{"formula": "Al2B3N5", "sg": "Imm2, no. 44", "case": "-2% biaxial strain in the (001) plane", "xc": "DFT-PBEsol", "volume [Å3/atom]": 7.4}